Calculated properties

Formula, Case, Method, Remark, "Infrared intensity (per cell, summed over both in-plane directions) [km/mol]"
α-cristobalite SiO2(101) with 4.9 single silanols per nm², "band of the antisymmetric deformation of CH3 bonded to Si (4 modes per cell) at the reacting site after the step O-H* + SiMe3(NEt2) → O-SiMe2(NEt2)* + CH4, 1.6 nm² cell", DFT-PBEsol, "not checked against measurements; the product may have lower forms; rough, from few k-points", 7.7